Simulation summary

When InGaPAs [P3m1] (-3% uniaxial strain along [0001]) is calculated with PBEsol, the V/N is 23.6 Å³ per atom.